1. MnFeAs in P-62m: DFT-PBE (remark: doubtful) N(E) within ~0.2 eV of EF 0.423 states/eV per atom, spin polarisation of the electronic states near the Fermi level -27.19 %